* adsorbed CH3OH → adsorbed CH3O + adsorbed H on Ir(111) bearing 2.5 Me-amd ligands per nm², 1.61 nm² cell, Me-amd: N,N'-dimethylacetamidinate: optB88-vdW//rev-vdW-DF2 (remark: the same calculation in rev-vdW-DF2 missed its lab check on clean surfaces' barriers; any barrier to entering the layer is left out) energy of the activated complex relative to the reactant in the gas phase -0.07 eV